Compound; Space group; Case; Method; Remark; Result
C4H20B4Cl2N2O6; P-1; uniaxial [010] strain of +2.4%; DFT (LDA); -; theoretical band gap 3.72 eV
Ni8W; I4/mmm; uniaxial [100] strain of -2.4%; PET-OMat-S (machine-learned potential); -; "energy relative to the unstrained cell 5.752 meV/atom; uniaxial stress, positive in tension -7.121 GPa"
CO2; P4_2/mnm; at p = 1.5 GPa; rVV10; doubtful: two programs disagree under rVV10; hole mass (harmonic mean over directions) 2.470 m_e
Sn3TiS6Se2; C2; -0.8% biaxial strain parallel to (100); DFT-PBEsol; doubtful: the gap is so narrow that the bands may be crossed or inverted; theoretical smallest direct gap 0.085 eV
HgPbSe2; I-42d; in the unit cell of CdHgSe2; hybrid DFT (HSE06); -; theoretical band gap 1.52 eV
PuCl3; -; sheet; LDA+U+SOC; -; ionization potential 6.65 eV
ZrCu2Sr2Se5; C2/m; uniaxial [010] strain of +1.5%; DFT-PBEsol; -; "energy relative to the unstrained cell 1.482 meV/atom; uniaxial stress, positive in tension 1.453 GPa"
ReWZr2S8; Pmm2; under +4.5% shear between [100] and [001]; vdW-DF3-opt2; -; "density of states within about 0.4 eV of the Fermi level 0.428 states/eV per atom; energy relative to the unstrained cell 5.170 meV/atom; shear stress 1.911 GPa"